Calculated properties

We ran PBEsol on HSE06 geometries on the W$_\text{Hf}$-Ga$_\text{Hf}$ associate in HfZrO$_{4}$ (space group Pc) (polar orthorhombic phase, Hf and Zr in alternate (001) planes, charge -1, spin 1, about C1 symmetry, nucleus: Zr with 7 O at 2.02 to 2.31 Å, 3.41 Å from the atom with the most spin) and found that its atomic spin population (Voronoi partitioning) is 0.011 electrons.
We ran DD-PBE0 on HSE06 geometries on the F$_\text{i}$-Sc$_\text{Si}$ associate in 4H-SiC (4H polytype, charge -1, spin 1/2, on the quasi-cubic site of Si, about C1 symmetry, nucleus: Sc with 1 F at 2.11 Å and 4 C at 2.11 to 2.26 Å, part of the defect, 2.26 Å from the atom with the most spin) (remark: this charge is never the stable one) and found that its atomic spin population (Voronoi partitioning) is 0.095 electrons.
We ran DD-PBE0 on HSE06 geometries on the V$_\text{Ga}$-Mn$_\text{Ga}$ associate in alpha-GaN (charge +2, spin 5/2, about Cs symmetry, nucleus: Mn with 4 N at 1.68 to 1.87 Å, part of the defect and with the most spin) (remark: a state with opposed spins is lower; the ground state is unsure) and found that its atomic spin population (Voronoi partitioning) is 2.063 electrons.
We ran DD-PBE0 on HSE06 geometries on the Pt$_\text{Si}$-In$_\text{Si}$ associate in diamond cubic Si (charge 0, spin 1/2, about Cs symmetry, nucleus: Pt with 3 Si at 2.32 to 2.34 Å and 1 In at 2.63 Å, part of the defect, 2.34 Å from the atom with the most spin) and found that its atomic spin population (Voronoi partitioning) is 0.174 electrons.
We ran r2SCAN on HSE06 geometries on Co$_\text{B}$ in c-BN (charge +1, spin 1/2, about Cs symmetry, nucleus: Co with 4 N at 1.74 to 1.75 Å, part of the defect and with the most spin) and found that its atomic spin population (Voronoi partitioning) is 0.718 electrons.
We ran PBEsol on HSE06 geometries on Hg$_\text{Ga}$ in β-Ga$_{2}$O$_{3}$ (charge +1, spin 1, on the Ga site with 6 O at a mean 2.00 Å, about Cs symmetry, nucleus: Hg with 6 O at 2.09 to 2.20 Å, part of the defect and with the most spin) and found that its atomic spin population (Voronoi partitioning) is 0.412 electrons.
We ran HSE06 hybrid DFT on the Zn$_\text{Al}$-Si$_\text{Al}$ associate in α-Al$_{2}$O$_{3}$ (charge -1, spin 1/2, about C1 symmetry, nucleus: Si with 3 O at 1.68 to 1.74 Å, part of the defect and with the most spin) (remark: this charge is never the stable one) and found that its atomic spin population (Voronoi partitioning) is 0.509 electrons, its site-projected net spin of s character (PAW sphere) is 0.256 electrons, its p-orbital spin population in the atom's PAW sphere is 0.136 electrons and its d-projected spin magnetization within the atom's PAW sphere is 0.007 electrons.
We ran PBEsol on HSE06 geometries on Nb on Zr's site next to interstitial H in monoclinic ZrO2 (space group P21/c) (charge -1, spin 1/2, about C1 symmetry, nucleus: Nb with 1 H at 1.77 Å and 7 O at 2.08 to 2.34 Å, part of the defect and with the most spin) and found that its atomic spin population (Voronoi partitioning) is 0.664 electrons.